Computed values

In3SbS6 (P2_1/m) was studied in DFT-HSE06, where its minimum vertical separation between the two lowest conduction bands near the CBM (HSE06, up to 5 eV) equals 0.27 eV.